With r2SCAN+rVV10, we obtain for SOCl2 adsorbed on α-cristobalite SiO2(101) with 2.4 OSiMe3 and 2.4 OH per nm² (coverage 0.61 per nm², intact) (remark: distant slab atoms move, so it may depend on the cell's size; one of several forms of this termination; at best metastable, as a reacted form is lower in r2SCAN+rVV10) a net Bader charge on the adsorbate of 0.00 e and a vacuum level shift on adsorption of 0.02 eV.
Calculations on RuF2 adsorbed on Al-terminated RuAl(100) with rev-vdW-DF2 yield a net Bader charge on the adsorbate of -2.42 e, a work function change on adsorption (one adsorbate per 1.07 nm²) of 0.54 eV and a highest harmonic wavenumber of the adsorbate of 447 cm-1.
Calculations on CHNH2(ads) on Ru(0001) with rev-vdW-DF2 yield a net Bader charge on the adsorbate of -0.29 e, a work function change on adsorption (one adsorbate per 1.02 nm²) of -0.72 eV and a highest harmonic wavenumber of the adsorbate of 3368 cm-1.
With r2SCAN+rVV10, we obtain for NH3 adsorption on Si0.5Ge0.5(100), each dimer OH-terminated at Si and H-terminated at Ge, in an alternating (zigzag) arrangement along the row (coverage 0.82 per nm², intact) (remark: one random arrangement of the alloy) a net Bader charge on the adsorbate of 0.07 e and a vacuum level shift on adsorption of -0.29 eV.
Calculations on CHCCHC* on O-precovered Ir(111), 5.8 O nm⁻² (1.03 nm² cell) with rev-vdW-DF2 yield a net Bader charge on the adsorbate of -0.51 e, a work function change on adsorption of -0.72 eV and a highest harmonic wavenumber of the adsorbate of 3067 cm-1.
Calculations on SiCl2CH3 adsorbed on Mo(110) with rev-vdW-DF2 (remark: some starts fell apart, so it may be short-lived) yield a net Bader charge on the adsorbate of -0.55 e, a work function change on adsorption (one adsorbate per 1.12 nm²) of -0.38 eV and a highest harmonic wavenumber of the adsorbate of 3036 cm-1.
Calculations on SiHOH adsorbed on Mo/Si-terminated tetragonal MoSi2(110) with rev-vdW-DF2 yield a net Bader charge on the adsorbate of -0.29 e, a work function change on adsorption (one adsorbate per 1.25 nm²) of -0.02 eV and a highest harmonic wavenumber of the adsorbate of 3712 cm-1.
With r2SCAN+rVV10, we obtain for H2O adsorbed on the clean m-ZrO2(001) surface (coverage 0.93 per nm², intact) (remark: the surface is metastable, as it has a lower form; at best metastable, as a reacted form is lower in r2SCAN+rVV10) a net Bader charge on the adsorbate of 0.02 e and a vacuum level shift on adsorption of -0.48 eV.
Calculations on PCl3 adsorbed on Si(100)-(2×1), with one Cl on each dimer atom (coverage 0.85 per nm², intact) with r2SCAN+rVV10 yield a net Bader charge on the adsorbate of 0.00 e and a vacuum level shift on adsorption of 0.23 eV.
Calculations on Sn(OtBu)4 adsorbed on bare Cu(111) (coverage 0.67 per nm², intact) with r2SCAN+rVV10 (remark: partly dissociated, with a bond stretched by over 18%; at best metastable, as a reacted form is lower in r2SCAN+rVV10) yield a net Bader charge on the adsorbate of -0.76 e and a work function change on adsorption of -0.53 eV.
Calculations on HfCl4 adsorbed on fluorinated monoclinic HfO2(001) with 7.6 bridging F per nm² (coverage 0.95 per nm², intact) with r2SCAN+rVV10 (remark: one of several forms of this termination; the surface is metastable, as it has a lower form) yield a net Bader charge on the adsorbate of 0.04 e and a vacuum level shift on adsorption of 0.62 eV.
With rev-vdW-DF2, we obtain for surface-bound CCC on IrSi (011) in the b < a < c axis setting, Si-terminated a net Bader charge on the adsorbate of -1.76 e, a work function change on adsorption (one adsorbate per 1.57 nm²) of 0.10 eV and a highest harmonic wavenumber of the adsorbate of 1619 cm-1.
With r2SCAN+rVV10, we obtain for clean TiN(100) with adsorbed SO2 (coverage 0.86 per nm², intact) a net Bader charge on the adsorbate of -1.23 e and a work function change on adsorption of 0.96 eV.
Calculations on atomic Cl on AlN(0001) with OH on 75% and H2O on 25% of the top Al atoms (coverage 1.00 per nm²) with r2SCAN+rVV10 (remark: the slab has an unscreened polarization field; the surface is metastable, as it has a lower form; a bond of the surface opens) yield a net Bader charge on the adsorbate of -0.29 e, a vacuum level shift on adsorption of 0.50 eV and a magnitude of the adsorbate's Hirshfeld spin moment of 0.61 μB.
With r2SCAN+rVV10, we obtain for acetic acid adsorbed on β-Si3N4(0001) with 6.0 F and 6.0 NH per nm² (coverage 0.67 per nm², intact) a net Bader charge on the adsorbate of 0.03 e and a vacuum level shift on adsorption of -0.41 eV.
With rev-vdW-DF2, we obtain for Ir(CH3CH(CH2)CH3)(CO)3 on the mixed Al/Ir termination of IrAl(110) a net Bader charge on the adsorbate of -0.86 e, a work function change on adsorption (one adsorbate per 1.79 nm²) of -0.05 eV and a highest harmonic wavenumber of the adsorbate of 3000 cm-1.
With rev-vdW-DF2, we obtain for COOH on the Si-terminated (110) surface of Mo3Si a net Bader charge on the adsorbate of -0.75 e, a work function change on adsorption (one adsorbate per 1.35 nm²) of 0.08 eV and a highest harmonic wavenumber of the adsorbate of 3553 cm-1.
With r2SCAN+rVV10, we obtain for SiH2(NHtBu)2 adsorbed on amorphous Al2O3 with 7.2 F per nm² (coverage 0.45 per nm², intact) (remark: one small patch, and a learned potential made the glass; the surface is metastable, as it has a lower form; a bond of the surface opens) a net Bader charge on the adsorbate of 0.09 e and a vacuum level shift on adsorption of -0.66 eV.
With rev-vdW-DF2, we obtain for RhCl(CO)2* on O-precovered Rh(111), 6.0 O nm⁻² (1.01 nm² cell) a net Bader charge on the adsorbate of 0.21 e, a work function change on adsorption of -0.48 eV and a highest harmonic wavenumber of the adsorbate of 2069 cm-1.
Calculations on atomic F adsorbed on bare Ge(111), with adatoms and rest atoms (2×2) (coverage 0.60 per nm²) with r2SCAN+rVV10 (remark: the gap nearly closes, so it's sensitive to the cell and method) yield a net Bader charge on the adsorbate of -0.73 e, a vacuum level shift on adsorption of 0.14 eV and a magnitude of the adsorbate's Hirshfeld spin moment of 0.00 μB.
With rev-vdW-DF2, we obtain for SiI adsorbed on Si/Ti-terminated C54-TiSi2(131) (axes a < b < c) (remark: the surface itself rearranges; some starts fell apart, so it may be short-lived) a net Bader charge on the adsorbate of -0.45 e, a work function change on adsorption (one adsorbate per 1.11 nm²) of 0.17 eV and a highest harmonic wavenumber of the adsorbate of 312 cm-1.
With rev-vdW-DF2, we obtain for cyclo[CH2CH2CH2CHCHCH] adsorbed on Al-terminated γ-TiAl(110) a net Bader charge on the adsorbate of -0.84 e, a work function change on adsorption (one adsorbate per 1.37 nm²) of -0.26 eV and a highest harmonic wavenumber of the adsorbate of 3032 cm-1.
With rev-vdW-DF2, we obtain for Ni(PF3)/NiAl(110) with mixed Al/Ni termination a net Bader charge on the adsorbate of -0.53 e, a work function change on adsorption (one adsorbate per 0.94 nm²) of 0.26 eV and a highest harmonic wavenumber of the adsorbate of 817 cm-1.
With rev-vdW-DF2, we obtain for SiF2I adsorbed on Si-terminated ZrSi2(021) (axes c < a < b) a net Bader charge on the adsorbate of -0.45 e, a work function change on adsorption (one adsorbate per 0.92 nm²) of 0.07 eV and a highest harmonic wavenumber of the adsorbate of 872 cm-1.
With r2SCAN+rVV10, we obtain for GaMe3 adsorbed on bare bixbyite In2O3(111) (coverage 0.56 per nm², intact) (remark: at best metastable, as a reacted form is lower in r2SCAN+rVV10) a net Bader charge on the adsorbate of -0.02 e and a vacuum level shift on adsorption of -0.02 eV.
With rev-vdW-DF2, we obtain for Co(CH2CHCH2)(ads) on Co(0001) a net Bader charge on the adsorbate of -0.24 e, a work function change on adsorption (one adsorbate per 0.85 nm²) of -0.90 eV and a highest harmonic wavenumber of the adsorbate of 3041 cm-1.
Calculations on MeOH adsorbed on hydroxylated wurtzite ZnO(10-10), with 3.0 terminal OH, 3.0 bridging OH and 3.0 H2O per nm² (coverage 0.75 per nm², intact) with r2SCAN+rVV10 yield a net Bader charge on the adsorbate of -0.02 e and a vacuum level shift on adsorption of -0.07 eV.
Calculations on SiHF2 on the Si-terminated (111) surface of CoSi2 with rev-vdW-DF2 yield a net Bader charge on the adsorbate of -0.07 e, a work function change on adsorption (one adsorbate per 1.12 nm²) of 0.46 eV and a highest harmonic wavenumber of the adsorbate of 2115 cm-1.
Calculations on dmap adsorbed on Al-terminated θ-CuAl2(001) precovered with 10.9 O per nm² (1.46 nm² cell, dmap: 1-dimethylamino-2-propoxide) with rev-vdW-DF2 (remark: the surface itself rearranges; the layer rearranges into a lower form than its reference; the layer has a lower arrangement that the search missed; may include a further rebuilding of the surface) yield a net Bader charge on the adsorbate of -0.87 e, a work function change on adsorption of -1.25 eV and a highest harmonic wavenumber of the adsorbate of 3073 cm-1.
Calculations on SiCl4 adsorbate on a bare diamond(100) slab, symmetric (2×1) dimer reconstruction (coverage 0.99 per nm², intact) with r2SCAN+rVV10 (remark: a lower magnetic state wasn't used; at best metastable, as a reacted form is lower in r2SCAN+rVV10) yield a net Bader charge on the adsorbate of -0.01 e and a vacuum level shift on adsorption of -0.14 eV.
Calculations on SiClCH3(ads) on Ni(111) with rev-vdW-DF2 yield a net Bader charge on the adsorbate of 0.35 e, a work function change on adsorption (one adsorbate per 0.85 nm²) of -0.54 eV and a highest harmonic wavenumber of the adsorbate of 3031 cm-1.
With rev-vdW-DF2, we obtain for CHCHNH2 adsorbed on Si-terminated NiSi2(111) a net Bader charge on the adsorbate of -0.59 e, a work function change on adsorption (one adsorbate per 1.15 nm²) of -0.66 eV and a highest harmonic wavenumber of the adsorbate of 3564 cm-1.